Simulation summary

AM05 predicts that neutral C$_\text{i}$ in Ga$_{4}$Au$_{3}$La$_{2}$Mg (space group #115) (30-atom cell, from the pure elements) (remark: doubtful: it includes the strain energy of another functional's geometry) has an energy of formation of 1.87 eV.
rVV10 gives neutral Vac$_\text{Te}$ (site 1 of 4) in ordered Hf$_{0.5}$Zr$_{0.5}$SeTe (space group #6) (24-atom cell, from the pure elements) an energy of formation of 2.96 eV.
r2SCAN+SOC gives neutral Vac$_\text{Ca}$ in AgPd$_{3}$Ca$_{2}$Sb$_{4}$ (space group #115) (30-atom cell, from the pure elements) (remark: doubtful: it includes the strain energy of another functional's geometry) an energy of formation of 3.37 eV.
PET-MAD-S 1.6 (machine-learned potential) gives neutral Ir$_\text{Mg}$ in ZnCuIrY$_{3}$Mg$_{3}$ (space group #143) (27-atom cell, from the pure elements) an energy of formation of -0.55 eV.
MACE-MPA-0 (machine-learned potential) predicts that the neutral Si vacancy (next to 1 Co, 3 Ni, 3 Pt and 3 Si) in CoPtNiSi3 (space group R3m, rhombohedral) (24 atoms per supercell, pure elements as reference) has an energy of formation of 2.00 eV.
rev-vdW-DF2 predicts that a neutral Bi vacancy (site 1 of 2) in NaRuBi2O6 (space group R3) (30-atom cell, from the pure elements) (remark: doubtful: it includes the strain energy of another functional's geometry) has an energy of formation of 4.04 eV.
HSE06 predicts that a neutral W-on-Pt antisite (site 2 of 5) in WPt14Pd (space group P4/mmm) (32-atom cell, from the pure elements) (remark: doubtful: it includes the strain energy of another functional's geometry) has an energy of formation of -0.31 eV.
HSE06 gives neutral Al$_\text{Ga}$ (site 2 of 4) in Al$_{2}$Ga$_{4}$As$_{5}$Sb (space group #1) (24-atom cell, from the pure elements) (remark: doubtful: it includes the strain energy of another functional's geometry) an energy of formation of -0.34 eV.
PBEsol gives neutral Te$_\text{Se}$ in Cd$_{3}$PbSeTe$_{3}$ (space group #25) (32-atom cell, from the pure elements) an energy of formation of 0.42 eV.
r2SCAN+rVV10 predicts that neutral Vac$_\text{Mn}$ (site 1 of 2) in FeMn$_{2}$Sr$_{3}$O$_{9}$ (space group #156) (45-atom cell, from the pure elements) (remark: doubtful: it includes the strain energy of another functional's geometry) has an energy of formation of 7.71 eV.
r2SCAN predicts that a neutral O interstitial in PoS (space group P1) (24-atom cell, S-rich) (remark: doubtful: it includes the strain energy of another functional's geometry) has an energy of formation of -0.67 eV.
HSE06 gives neutral Vac$_\text{O}$ (next to 1 Al and 1 Fe) in AlFeSr$_{2}$O$_{6}$ (space group #123) (40-atom cell, from the pure elements) (remark: doubtful: it includes the strain energy of another functional's geometry) an energy of formation of -0.48 eV.